Q: What does r²SCAN give for GdTaO4 [P2/c] (+4.5% shear strain between [010] and [100]) (remark: without LO-TO splitting)?
A: The highest-frequency Γ mode without LO–TO splitting is 810 1/cm.

Task: estimate the HSE06 result for SrPd2SnP [I4mm] (remark: without LO-TO splitting).
Answer: highest-frequency Γ mode without LO–TO splitting 246 1/cm

Task: estimate the PET-OMat-S (machine-learned potential) result for Sc3N2 [R-3m] (remark: without LO-TO splitting).
Answer: highest-frequency Γ mode without LO–TO splitting 521 1/cm

Q: What does r²SCAN+rVV10 give for Sn2S3Te [P3m1] (fixed Zr2S3Te cell) (remark: without LO-TO splitting)?
A: The highest-frequency Γ mode without LO–TO splitting is 336 1/cm.

Q: What does SevenNet-0 (machine-learned potential) give for Sr2TaNO3 [Cmcm] (remark: without LO-TO splitting)?
A: The highest-frequency Γ mode without LO–TO splitting is 846 1/cm.

Task: estimate the r²SCAN+D3(BJ) result for zirconium trisulfide (ZrS3) [P2_1/m] (+1.5% [100] uniaxial strain) (remark: without LO-TO splitting).
Answer: highest-frequency Γ mode without LO–TO splitting 543 1/cm
As measured, unstrained ZrS3 (P21/m) has a highest zone-centre phonon of 530 cm⁻¹ (298 K, Ag mode, Raman).

Q: What does GGA-PBEsol give for zirconium molybdate (ZrMo2O8) [C2/c] (-2.4% [010] uniaxial strain) (remark: without LO-TO splitting)?
A: The highest-frequency Γ mode without LO–TO splitting is 998 1/cm.

Q: What does PET-OMat-S (machine-learned potential) give for CrBiO4 [C2/c] (remark: without LO-TO splitting)?
A: The highest-frequency Γ mode without LO–TO splitting is 713 1/cm.

Q: What does r²SCAN give for Cd2HgZnTe4 [P3m1] (shear strain of +4.5% between the [0001] and [11-20] directions) (remark: without LO-TO splitting)?
A: The highest-frequency Γ mode without LO–TO splitting is 177 1/cm.

Task: estimate the r²SCAN result for NbCr7 [I4/mmm] (remark: without LO-TO splitting).
Answer: highest-frequency Γ mode without LO–TO splitting 339 1/cm

Q: What does r²SCAN give for Ba2LaRuO6 [R-3] (+0.75% biaxial strain in the (0001) plane) (remark: not the ground state; without LO-TO splitting)?
A: The highest-frequency Γ mode without LO–TO splitting is 731 1/cm.

Task: estimate the LDA result for chalcopyrite cadmium tin arsenide [I-42d] (remark: without LO-TO splitting).
Answer: highest-frequency Γ mode without LO–TO splitting 227 1/cm